Simulation summary

Crystal  Space group  Functional  Remark  Formation enthalpy [eV per atom]  observed
tetragonal HfTa2Nb2N5  I4mm, no. 107  MACE-MPA-0 (machine-learned potential)  -  -1.16  -
tetragonal ordered PbSe0.5Te0.5  P4/mmm, no. 123  DFT (PBEsol)  -  -0.42  -
InGaP2  P3m1  revTPSS  -  -0.22  -
hexagonal TiHfSi  P6_3/mmc, no. 194  WC  -  -0.62  -
tetragonal LaYAl2O6  I-42m, no. 121  RPBE  doubtful: it includes the strain energy of another functional's geometry  -3.13  -
rhombohedral ScSbSTe2  R3m, no. 160  DFT (LDA)  -  -0.88  -
Pb2HfTiO6  P4/mmm  DFT (PBEsol)  -  -2.54  -
trigonal PbSi2C3  P3m1, no. 156  MACE-MPA-0+D3(BJ) (machine-learned potential)  -  0.42  -
cubic BiAlH6  Fm-3m, no. 225  DFT (PBEsol)  -  0.29  -
rhombohedral ordered ZnSe0.4Te0.6  R3m, no. 160  PET-OMAD-S (machine-learned potential)  -  -0.49  -
trigonal MoSSe  P3m1, no. 156  rVV10  doubtful: it includes the strain energy of another functional's geometry  -0.76  -
hexagonal Ta2W3N5  P-6m2, no. 187  DFT (LDA)  doubtful: it includes the strain energy of another functional's geometry  -0.90  -
K3In3Bi2  P-6m2  PET-OMat-S (machine-learned potential)  -  -0.12  -
orthorhombic Pt2Ge  Pnma, no. 62  PET-OMat-S (machine-learned potential)  -  -0.35  -
BaTi3O6  P4/mmm  DFT (r2SCAN)  doubtful: it includes the strain energy of another functional's geometry  -3.00  -
KSnH3  Pm-3m  PET-OMat-S (machine-learned potential)  -  0.09  -
triclinic CuGa2Al3O8  P1, no. 1  DFT (PBE)  -  -2.18  -
hexagonal W6HgSiSe6  P-6, no. 174  DFT (PBE)  -  -0.02  -
trigonal GeSb4S4  P-3m1, no. 164  DFT (LDA)  -  -0.23  -
monoclinic HfNbIr2O8  C2/m, no. 12  DFT (PBE)  -  -1.92  -
Sb5GaN4As2  P31m  DFT (PBE)  doubtful: it includes the strain energy of another functional's geometry  0.45  -
monoclinic ordered Hf0.5Zr0.5O2  P2/c, no. 13  SevenNet-l3i5+D3(BJ) (machine-learned potential)  -  -3.47  -
orthorhombic ordered Sn0.25Si0.75O2  Cmmm, no. 65  DFT (PBE)  -  -2.26  -
monoclinic Ga6AsSb5  Cm, no. 8  DFT (PBE)  doubtful: it includes the strain energy of another functional's geometry  -0.17  -
C40 tantalum disilicide  -  PET-OMAD-S (machine-learned potential)  -  -0.58  formation enthalpy = -28 kcal/mol (approximate value)
tetragonal La2CoO4  I4/mmm, no. 139  DFT (PBEsol)  -  -2.72  -
SrPbSn2O6  Amm2  MACE-MPA-0 (machine-learned potential)  -  -1.95  -
ZrSnPtSe6  R3  rev-vdW-DF2  -  -0.62  -
Lu2Ru3Si5  Ibam  PET-OMat-S (machine-learned potential)  -  -0.81  -
orthorhombic RbNbS3  Amm2, no. 38  DFT (PBEsol)  -  -1.03  -
tetragonal BaSrRuSnO6  I-4, no. 82  DFT (PBE)  -  -1.91  -
rhombohedral ordered Mg0.5Zn0.5O  R3m, no. 160  DFT (PBEsol)  -  -2.09  -